{"compound": "fluorinated wurtzite-phase ZnO(10-10) carrying 11.9 F/nm²", "system": "surface Zn atom (bonded to 2 F and O, and to O of the adsorbate; 0.2 Å below the adsorbate-free surface's top heavy atom) beside intact adsorbed iPrOH, coverage = 0.75/nm2", "method": "HSE06 ΔSCF on r²SCAN+rVV10 geometries", "remark": "its lab check passed, but had no case like this; the surface is metastable, as it has a lower form; a bond of the surface opens", "Zn 2p3/2 chemical shift referenced to the substrate's own Zn 2p3/2 line [eV]": 0.86}